DFT results

Task: estimate the HSE06 ΔSCF on r2SCAN geometries result for a Ga atom (neighbours O at 1.92, 1.95, 1.98, 2.00 and 2.03 Å; H at 1.83 Å; nearest metal Zn at 2.85 Å; 1.83 Å from the defect) at interstitial H (charge -1; as H on metal; nearest metals Ga at 1.8 Å, In at 1.9 Å, Ga at 2.7 Å, Zn at 3.0 Å and In at 3.1 Å) in am-InGaZnO4 (remark: not checked against measurements; a learned potential made the glass; usually not the lowest form at this charge; without the cell's charged background, about 0.2 eV higher per unit of positive charge).
Answer: Ga 2p core-level shift (CLS) from the mean Ga binding energy in the pristine film -0.50 eV